Calculated properties

gaseous Ni(Me-amd)2, name: bis(N,N'-dimethylacetamidinato)nickel / binary-encounter-Bethe (BEB) theory on G0W0 levels//ωB97X-D3(BJ) (remark: not checked against measurements) / maximum total EI cross section: 36.9 Å² / electron energy at the ionization cross section maximum: 78 eV
gaseous MnCp(CO)(CNMe), name: carbonyl(cyclopentadienyl)(methyl isocyanide)manganese / binary-encounter-Bethe (BEB) theory on G0W0 levels//ωB97X-D3(BJ) (remark: not checked against measurements; a ground state's spin is unsure) / maximum total EI cross section: 27.5 Å² / electron energy at the ionization cross section maximum: 78 eV
gaseous In(iPr)2, name: diisopropylindium / binary-encounter-Bethe (BEB) theory on G0W0 levels//ωB97X-D3(BJ) (remark: this method missed its lab check) / maximum total EI cross section: 23.7 Å²
gaseous BCl3(NH3), name: amminetrichloroboron / binary-encounter-Bethe (BEB) theory on G0W0 levels//ωB97X-D3(BJ) (remark: this method missed its lab check) / maximum total EI cross section: 15.6 Å²
gaseous CFI, name: fluoroiodomethylene / binary-encounter-Bethe (BEB) theory on G0W0 levels//ωB97X-D3(BJ) (remark: this method missed its lab check) / maximum total EI cross section: 8.03 Å²
gaseous BCl2(OSiH3), name: dichloro(siloxy)borane / binary-encounter-Bethe (BEB) theory on G0W0 levels//ωB97X-D3(BJ) (remark: this method missed its lab check) / maximum total EI cross section: 13.7 Å²
gaseous Ga(C5Me5)Me2, name: dimethyl(pentamethylcyclopentadienyl)gallium / binary-encounter-Bethe (BEB) theory on Hartree-Fock orbitals with an ωB97M-V threshold (remark: this method missed its lab check) / maximum total EI cross section: 33.3 Å²
gaseous GeMeBr3, name: tribromo(methyl)germane / binary-encounter-Bethe (BEB) theory on G0W0 levels//ωB97X-D3(BJ) (remark: this method missed its lab check) / maximum total EI cross section: 19.0 Å²